r²SCAN predicts that Ca4Bi4O8IBr2Cl (#1) (remark: doubtful: the cell and its end members may not have kept one structure) has a mixing energy relative to Ca4Bi4O8IBr3 and Ca4Bi4O8ICl3 in the Cm structure of 1.347 meV atom⁻¹.